Compound; Case; Method; Smallest bonded Hf–O distance [Å]; Length of the longest hafnium–oxygen bond [Å]; Bond length between surface Hf and adsorbate O [Å]
bare monoclinic HfO2(-111); "surface Hf atom (bonded to 6 O, and to O of the adsorbate; 1.3 Å below the adsorbate-free surface's top heavy atom) beside intact adsorbed AlMe2(OiPr), coverage 0.76 per nm²"; r2SCAN+rVV10; 2.09; 2.24; 2.18